At the LDA on r2SCAN+rVV10 geometries level, a shorted capacitor of wurtzite Al0.67Sc0.33N (0001) between Ti-ended TiN(111) electrodes (8 cation planes thick, ordered alloy with zigzag chains of the rarer cation, rock-salt TiN strained to fit the film, abrupt single-domain model, with 1 N removed and 1 O added for each outermost cation at its top interface, polarized toward the top interface) (remark: not checked against measurements; the electrode is strained by up to 5.6%; includes any change in the interface's reconstruction) shows a change in total energy upon N replacement at the stoichiometric interface, relative to N₂ and O₂ at 0 K, uncorrected of -2.53 eV per N replaced.